First-principles data

| Compound | System | Theory | Remark | Average energy of the lowest majority-spin Ta d-like level in the conduction band referenced to the VBM [eV] | Onset of the lowest majority-spin Ta d-derived states in the conduction band above the VBM [eV] | top of the lowest Ta d level in the majority-spin channel of the conduction band above the valence band maximum [eV] | Occupancy f of the lowest Ta-d level in the CB (majority spin) [%] | Ta character of the lowest majority spin Ta d-derived conduction-band level [%] |
|---|---|---|---|---|---|---|---|---|
| α-Ga2O3 (R-3c) with Ta on 6.25% of the Ga sites (2.6×10²¹ cm⁻³) | periodic array of neutral dopants, at the undoped r2SCAN lattice, no spin-orbit coupling | TASK on r2SCAN geometries | not checked against measurements; dopant states pin the Fermi level, so the carrier count is an estimate | 5.26 | 5.20 | 5.33 | 95 | 78 |